{"compound": "α-O", "space_group": "C2/m", "system": "-1.5% biaxial strain in the (100) plane", "method": "rVV10", "volume per atom [Å³ per atom]": 17.1}
{"compound": "Ca2OS", "space_group": "Pmmn", "method": "r2SCAN", "hole effective mass mh* harmonically averaged over directions [m0]": 0.573}